Simulation summary

Ge₇SeTe₆ in R3, rhombohedral, -2.4% (0001) biaxial strain
functional: DFT (r2SCAN)
strain energy Es: 8.766 meV/atom
mean biaxial stress (tension positive): -2.057 GPa

CrSc₂CsF₁₀ in Pmma, orthorhombic
functional: PBE+U
maximum atom-resolved spin moment: 2.910 μB